| Crystal | Symmetry | Functional | Lowest optical-branch frequency at the BZ center (negative for an imaginary mode) [1/cm] |
|---|---|---|---|
| orthorhombic Co4Eu2AsP3 | Amm2, orthorhombic | GGA-PBEsol | 111.0 |